Simulation summary

crystal  symmetry  method  remark  ω_max(Γ) [cm^-1]
CaMnFeAs2  I-4m2  SevenNet-l3i5 (machine-learned potential)  doubtful: it relaxed to a cell whose proportions differ from the given one's by over 8%; without LO-TO splitting  245
In5As3Sb2  I-4m2  PET-OMAD-S (machine-learned potential)  without LO-TO splitting  208
CrMnB8  C2/m  DFT (PBE)  without LO-TO splitting  947
Si3GeSn2  Imm2  PET-MAD-S 1.6 (machine-learned potential)  without LO-TO splitting  438